Computed values

DD-PBE0 predicts that interstitial O in amorphous In-Ga-Zn oxide (In:Ga:Zn = 1:3:6) (remark: a learned potential made the glass; not checked against measurements; it may sooner change its charge at some sites; a lower hop is often missed) has a standard deviation over sites of the lowest single-hop barrier (charge -2, the spare oxide ion moves on) of 0.36 eV. G0W0@ωB97X-D3(BJ)//ωB97X-D3(BJ) predicts that gaseous AsH2(NMe2) (name: (dimethylamino)arsine) has an IE of occupied level 7, numbered from the top with degenerate levels merged of 15.4 eV, an IE of occupied level 8, numbered from the top with degenerate levels merged of 15.8 eV and an IE of occupied level 9, numbered from the top with degenerate levels merged of 19.2 eV. DD-r2SCAN predicts that Mo_i in alpha-aluminum(III) oxide (net spin 1 μB at charge +1 and 0 μB at charge 0) (remark: such values missed their lab check) has an emission linewidth at 0 K for electron capture by the +1 charge state of 0.75 eV and an emission bandwidth at 0 K for hole capture by a center of charge 0 of 0.76 eV. r2SCAN predicts that an O atom (bonded to 1 In and 2 Ga; 3.11 Å from the defect) at interstitial H (charge -1; as a hydroxyl; nearest metals Ga at 2.2 Å, Ga at 2.7 Å, Ga at 2.7 Å, Ga at 2.8 Å and In at 3.0 Å) in amorphous multicomponent oxide with In, Ga and Zn cations in a mole ratio of 1:4:1 (remark: such values missed their lab check; a learned potential made the glass; metals trap two of the electrons, and in HSE06 such forms are almost never as stable as charge +1; includes a lasting rearrangement of the glass) has a ¹⁷O quadrupole coupling constant (C_Q) of 4.64 MHz and a η_Q of 0.66. r2SCAN+rVV10 predicts that one O2 molecule on free-standing pristine monolayer InSe (at the transition state for passing through) (remark: the gas bonds to the opening on its way, and may stay there; the molecule can also react with the sheet) has an opening enlargement, mean lateral displacement of the nearest In atoms away from the guest of 0.04 Å, an opening enlargement, mean lateral displacement of the nearest Se atoms away from the guest of 0.38 Å, a greatest distance by which a membrane atom is displaced of 0.40 Å, a deformation energy E_def of the sheet of 0.93 eV and a net spin magnetisation of 2 Bohr magnetons. PBEsol at r2SCAN's lattice gives the P_N–P_N pair in wurtzite gallium mononitride in P63mc (charge 0, Cs symmetry, local vibrational mode: the highest of 4, mainly a stretch of Ga-P, in a phonon gap) (remark: its lab check passed, but had no case like this) a vibrational frequency in the harmonic approximation of 480 cm⁻¹. r2SCAN gives the Si_Y–H_i pair in bixbyite yttrium sesquioxide (charge 0, on the Y site with 6 O at 2.28 Å, atom: Si with 1 H at 1.45 Å and 3 O at 1.68 Å, part of the defect) a ground-state partial charge on silicon from Bader analysis of 3.03 e. PBEsol ΔSCF on r2SCAN+rVV10 geometries gives a C atom (in C4H11GaN2; bonded to 3 H and N; one of 3 alike) of the adsorbed product of the step O-Ga(NMe2)2* + H → O-Ga(NMe2)(NMeCH2)* + H2 (earlier: Ga(NMe2)3 monomer binds at O-H and loses NMe2 as HNMe2) on α-cristobalite SiO2(101) with 4.9 single silanols per nm² (coverage 0.61 per nm²) (remark: its lab check passed, but had no case like this; the product may have lower forms) a C 1s core-level binding energy (CLBE, from the surface's pre-adsorption vacuum level, aligned to one measured peak) of 291.47 eV. rev-vdW-DF2 predicts that H2 on O-precovered Rh(211) (7.5 O/nm²) (1.07 nm² cell) (remark: this method missed its lab check on clean surfaces; it may split as it lands) has an adsorption energy penalty vs. the clean surface (positive = weaker binding) of 0.25 eV. HSE06-D3(BJ)//r2SCAN+rVV10 gives the reaction MgCl2* → Mg vacancy + MgCl2(g) at a top Mg atom (originally bonded to 3 O and 3 F) on fluorinated MgO(111), with 13.1 F per nm² (1.22 nm² cell) (remark: not checked against measurements; a state may be metastable) an E_des(etch product) of 5.45 eV. PBE0-D3(BJ)/SMD//B3LYP-D4 gives the aqueous cleavage of the Si-Si bond of SiH(OSiH3)2-SiH3 (a cluster model of silicon's native oxide) by HF2⁻ with NH4⁺ (3 further explicit waters, etchant at 1 mol/L, its parts already together, associative path) (remark: this method missed its lab check; the change with temperature is unreliable; B3LYP-D4 and ωB97M-V disagree, so the saddle may be misplaced) a common logarithm of the transition-state theory (TST) rate per bond per second with 1 molar pre-associated etchant at 80 °C of -0.3. RPBE//r2SCAN+rVV10 predicts that the ligand transfer Cl* + HI → I* + HCl, which hands I to a top Cu atom (originally bonded to 3 Cl) on CuCl(110) slab (1.60 nm² cell) (remark: not checked against measurements; the whole slab distorted, so it may not be the real surface) has an E_ads before reaction (negative = bound) of 0.11 eV, a net reaction energy including product desorption, relative to the separated reactants of -0.34 eV, an energy of the adsorbed products relative to the separated reactants, before desorption of 0.26 eV and a reaction energy with the surface in its lowest-energy configuration found, separated reactants to separated products of -0.48 eV. r2SCAN-D4/SMD//B3LYP-D4 gives the cleavage by HF with HCl of the Si–O bond of Si(NH2)2(OH)–OSiH3, a silicon oxynitride cluster, in aqueous medium (3 further explicit waters, etchant at 1 mol/L, its parts already together, associative path) (remark: this method missed its lab check; the change with temperature is unreliable; probably overstates the barrier, as another protonated group would leave first; another path, with a much lower barrier, may be taken instead) a common logarithm of the transition-state theory (TST) rate per bond per second with 1 molar pre-associated etchant at 80 °C of 8.1. DD-r2SCAN + one-dimensional multiphonon theory with HSE06 coupling gives the V_O–H_i pair in monoclinic hafnium(IV) oxide in P21/c (on the O site with 3 Hf neighbours at a mean 2.08 Å, net spin 1 μB at charge +2 and 0 μB at charge +1, in a metastable form at charge +2) (remark: one charge is never the lowest (negative U); the pair isn't bound at some charges; the carrier changes its orbital on the way; the host also self-traps holes; from an extrapolated curve; such values missed their lab check badly, and real capture can be far faster) a hole trapping cross-section at room temperature, direct multiphonon mechanism, trap charge +1 before capture of 1.5e-17 cm². r2SCAN predicts that Si diffusion along the Σ9 (114)[1-10] STGB in bcc W (remark: this method missed its lab check; may depend on the cell's width) has an activation energy for diffusion along [22-1] (including any defect formation energy) of 4.99 eV, an activation energy difference relative to bulk diffusion, along the easiest direction of -3.15 eV and an activation energy in the easiest direction minus the bulk value, plus the segregation energy of -4.86 eV. HISS gives Bi on Ti's site in anatase TiO2 in I41/amd (net spin 0 μB at charge +1 and 1 μB at charge 0) (remark: one charge is never the lowest (negative U); the host also self-traps holes; such barriers missed their lab check, and real ones can be far lower) a classical hole trapping barrier from configuration-coordinate potential energy curves, defect charge 0 before capture of 1.47 eV and a Marcus-theory energy barrier to hole capture, initial charge 0 of 1.35 eV. RPBE//rev-vdW-DF2 gives the reaction SiH3Cl* → SiH3* + Cl* on Si-terminated PtSi(011) (axes b < a < c) precovered with 3.8 CH3 per nm² (1.58 nm² cell) (remark: the reactant is unbound in this method, so this means little) a reaction barrier measured from the adsorbed reactant of 0.85 eV. LAK on r2SCAN geometries gives an O atom (bonded to 4 In; 3.48 Å from the defect) at interstitial H (charge +1; as a hydroxyl; nearest metals Zn at 2.4 Å, Zn at 2.6 Å, In at 2.7 Å, In at 2.9 Å and In at 2.9 Å) in amorphous In-Zn mixed oxide with a molar In-to-Zn ratio of 2:1 (remark: such values missed their lab check; a learned potential made the glass) a ¹⁷O quadrupole coupling constant (C_Q) of 1.98 MHz. r2SCAN gives interstitial N2 in a-InGaZnO with In:Ga:Zn = 4:2:3 (mean over sites beside voids) (remark: a learned potential made the glass; not checked against measurements; a lower hop is often missed; one hop doesn't show how mobile it is) a minimum E_a for one intersite jump of N2 (q = 0) of 1.91 eV. LAK on r2SCAN geometries predicts that BP (F-43m) with Se on 6.25% of the P sites (2.7×10²¹ cm⁻³) (periodic array of neutral dopants, at the undoped r2SCAN lattice, no spin-orbit coupling) (remark: the same calculation in HSE06 missed its lab check) has an optical effective mass m*_opt from rigidly filling the undoped host's conduction band with as many electrons of 0.452 m_0 and an unscreened plasma energy of the undoped host in the rigid-band approximation at the same electron concentration of 2.86 eV. r2SCAN+rVV10 gives 4H-SiC(000-1), with one H on each top C atom, after adsorbing 4.1 H per nm² (0.98 nm² cell) (remark: a rebuilt layer, which a real surface needn't reach; on the hexagonally stacked one of this polytype's two terraces) a number of broken back bonds per cell of 2. RPBE ΔSCF on r2SCAN+rVV10 geometries predicts that a C atom (bonded to H and 2 C, and to Ru of the surface; one of 4 alike) of intact adsorbed (benzene)(1,3-cyclohexadiene)ruthenium on clean Ru(0001) surface (coverage 0.99 per nm²) (remark: not checked against measurements; partly dissociated, with a bond stretched by over 18%) has a core-level C 1s binding-energy shift (relative to C bonded to H, 2 C and Ru in gaseous Ru(C6H6)(chd), a mean over 6 such atoms, after adding the adsorbate-free surface's work function) of -1.41 eV. DD-PBE0 on HSE06 geometries gives Al on C's site next to S on C's site in C in Fd-3m (charge 0, spin 1/2, about Cs symmetry, nucleus: C with 4 C at 1.48 to 1.55 Å, 2.64 Å from the atom with the most spin, mean of 2 alike) an isotropic HFCC for ¹³C of 8.60 MHz, an axial component b of the carbon-13 hyperfine tensor (A∥ = a + 2b) of 2.84 MHz and a Voronoi spin population of the atom of 0.024 electrons. r2SCAN gives the Ca_Al–H_i pair in wurtzite aluminium nitride in P63mc (in its lowest form at each charge) (remark: not checked against measurements) a lowest of the three principal elastic dipole components, charge +1, Fermi level pinned to the VBM (positive = lattice dilation) of 16.2 eV, an elastic dipole P_mid (intermediate eigenvalue, positive for outward expansion of the crystal), charge +1, E_F = VBM of 16.4 eV and a P_max(q = +1, E_F = E_VBM), largest eigenvalue of the elastic dipole tensor (positive = expansion) of 21.9 eV. rev-vdW-DF2//r2SCAN+rVV10 gives the etch step (*Si)GeH2Cl + H2O(g) → *SiH + GeH2Cl(OH)(g) (H2O breaking the last Ge-Si back bond) on H-Si(111) surface with each top Si atom singly terminated (1.15 nm² cell) (remark: not checked against measurements) an adsorption energy E_ads before reaction (negative = exothermic) of -0.23 eV, an energy of the separated products relative to the separated reactants of 0.31 eV, a reaction energy ΔE_r (free reactants to adsorbed products, desorption excluded) of 0.12 eV and a desorption energy of the gas-phase product of 0.19 eV. r2SCAN on r2SCAN+rVV10 geometries predicts that the reaction Si-O + HBr → Si-Br + H-O of one molecule with one Si-O bond in amorphous SiO2 with one OH group per six Si atoms (Si36O75H6 model) (at one 1.59 Å bond picked as typical, with the attacked Si bonded to 4 O, and the leaving O to 2 Si at an angle of 172° to the bond) (remark: barely checked against measurements; the glass is a bond-switching model; probably about 0.2 eV too low, to judge by coupled cluster on molecules; the attacked bond doesn't fully break) has an energy of the transition state with respect to the separated reactants (free molecule and glass) of 1.94 eV and an E_TS − E(lowest state of the molecule beside the bond) of 1.12 eV. r2SCAN on r2SCAN+rVV10 geometries predicts that one H2O molecule in non-crystalline MgAl2O4 (at one cell's lowest site, centred 2.18 Å from the nearest atom of the undisturbed glass, closest contact H to O 1.65 Å) (remark: not checked against measurements; a learned potential made the glass; bonds of the glass change; for the intact gas, which may also react with the glass) has an insertion energy (from the gas phase, negative when bound) of -0.44 eV. binary-encounter-Bethe (BEB) theory on G0W0 levels//ωB97X-D3(BJ) predicts that gaseous ScI2(OH) (name: hydroxodiiodoscandium) (remark: not checked against measurements) has a 10 eV total electron ionisation (EI) cross-section of 0.100 Å², a 12 eV total electron ionisation (EI) cross-section of 2.11 Å², a 15 eV total electron ionisation (EI) cross-section of 5.42 Å², a 20 eV total electron ionisation (EI) cross-section of 9.53 Å², a 30 eV total electron ionisation (EI) cross-section of 14.2 Å² and a 50 eV total electron ionisation (EI) cross-section of 16.8 Å². PBE0-D3(BJ)/SMD//B3LYP-D4 gives HF2⁻ attack on Si(OSiH3)2(SiH3)–H (molecular model of native silicon oxide) in water with rupture of the Si–H bond (3 further explicit waters, etchant at 1 mol/L, associative path) (remark: this method missed its lab check; the change with temperature is unreliable) a log10(k_Eyring/s⁻¹) per bond at 80 °C with 1 mol/L etchant of 2.3. r2SCAN gives Pt diffusion via vacancies in columbium carbide (NbC) in Fm-3m (on C's site, paired with a vacancy of C) a net Bader charge of the Pt atom in the transition state of -1.09 e, a magnetic moment of Pt at the transition state of 0 Bohr magnetons, a saddle-point relaxation volume of 19.5 Å^3, a minimum Pt-C distance at the transition state of 2.06 Å and a minimum Pt-Nb distance at the transition state of 2.47 Å. G0W0@ωB97X-D3(BJ)//ωB97X-D3(BJ) gives gaseous Ir(MeCp)(C2H4)2 (name: bis(ethylene)(methylcyclopentadienyl)iridium) (remark: not checked against measurements) an IE of occupied level 25, numbered from the top with degenerate levels merged of 21.7 eV, an IE of occupied level 26, numbered from the top with degenerate levels merged of 23.0 eV, an IE of occupied level 27, numbered from the top with degenerate levels merged of 23.9 eV and an IE of occupied level 28, numbered from the top with degenerate levels merged of 27.3 eV. r2SCAN+rVV10 gives ferroelectric orthorhombic (Pca2_1) HfO2(111) sandwiched between short-circuited Au(111) electrodes (6 cation planes thick, fcc Au strained to fit the film, abrupt single-domain model, polarization counted from cubic fluorite, planes counted from the interface that the polarization points away from) (remark: not checked against measurements; the electrode is strained by up to 7.7%; an electrode reconstructed) an average Bader charge of the cations in cation plane 1 of 2.64 e, an average Bader charge of the cations in cation plane 2 of 2.67 e, an average Bader charge of the cations in cation plane 3 of 2.67 e, an average Bader charge of the cations in cation plane 4 of 2.67 e, an average Bader charge of the cations in cation plane 5 of 2.66 e and an average Bader charge of the cations in cation plane 6 of 2.62 e.